Calculated properties

* SrZnSi [P63/mmc]: r²SCAN mean interband ε2 from 800 to 2500 nm 8.2
* La2Au4GeSi3 [P-4m2]: r²SCAN mean interband ε2 from 800 to 2500 nm 31